First-principles data

Ca₂In₂N [R-3m] by r2SCAN+rVV10, for the best-conducting or the mean polarisation (remark: above a zero of ε1 at 1.05 eV that is too damped to count) => lowest plasmon energy ħω_p (highest-conductivity or averaged polarization) 7.25 eV
AsSe₂SiZr₂ [P-4m2] by r2SCAN, for the best-conducting or the mean polarisation (remark: above a zero of ε1 at 1.20 eV that is too damped to count) => lowest plasmon energy ħω_p (highest-conductivity or averaged polarization) 19.67 eV